Formula & Symmetry & System & Theory & Refractive index at 589 nm & Birefringence at 589 nm \\
\hline
Na$_3$SBr & Pm$\bar{3}$m & gap: HSE06, wavelength: 589, thickness: 500 & r2SCAN with independent particles and HSE06's gap, at 589 nm & 1.75 & 0.000 \\
Li$_2$RbSb & Pmmn, #59 & gap: own, wavelength: 589, thickness: 500 & r2SCAN with independent particles and r2SCAN's gap, at 589 nm & 3.06 & 0.263 \\